Simulation summary

SrNi2Ge (strontium nickel germanide) (P63/mmc, hexagonal)
functional: r²SCAN
average volume per atom: 19 Å^3/atom

magnesium metaborate (C2/c, monoclinic)
functional: r2SCAN+rVV10
crystal density: 3.36 g/cm^3
energy relative to competing phases: 17 meV atom⁻¹
cohesive energy: 6.47 eV atom⁻¹